Q: What does DFT-r2SCAN give for N₄TiZr₂ (Fd-3m)?
A: The formation energy is -1.63 eV/atom.

Task: estimate the r2SCAN+rVV10 result for Al₂Ge₅O₁₃ (P-1).
Answer: density 5.73 g/cm³, energy above competing phases 28 meV/atom and cohesive energy 5.48 eV/atom

Q: What does the study of a defect in HSE06 (on r2SCAN's structures) give for a F_O center in vanadyl arsenate (VO(AsO₄)) (Pnma)?
A: The dopant donor level below the conduction-band bottom, by HSE06 is 2.01 eV and the defect's deepest level by HSE06, from the nearer band edge is 1.57 eV.

Task: estimate the r2SCAN+rVV10 result for a V_Zn⁰ center in Hf₆PdZn (Pm-3).
Answer: change of the net moment by a vacancy 0.00 μB